Crystal; Symmetry; Theory; Remark; Magnetic moment [μB per atom]
Hf2SnC MAX phase; P63/mmc; DFT-r2SCAN; -; 0.0
Li2CuMnBr6; P1; r²SCAN+U; the magnetic order is undecided; 0.4
Li6PdBr8; Pmmm; DFT-r2SCAN; -; 0.0
RbCuBr3; Pbcn; DFT-r2SCAN; -; 0.0
HfGeO4; I41/amd; DFT-PBE; -; 0.0
W5AlC6; R-3m; DFT-PBE; -; 0.0
NiMnSiO5; C2/c; r²SCAN+U; -; 0.1
TcRhGeAs; Pmn21; DFT-r2SCAN; the magnetic order is undecided; 0.1
La4O4S3; Amm2; DFT-HSE06; -; 0.0
SrLuAgTe3; Cmcm; DFT-PBEsol; -; 0.0
AgI; R3m; r²SCAN+D4; -; 0.0
Pb2ZnWO6; Fm-3m; DFT-r2SCAN; -; 0.0
NHS2F6; P1; r²SCAN+D4; -; 0.0
Mg2Mn3Fe7O16; Pm; r²SCAN+U; -; 0.4
CrMn; Fd-3m; DFT-r2SCAN; -; 0.0
LiTaO2; P63/mmc; DFT-r2SCAN; -; 0.0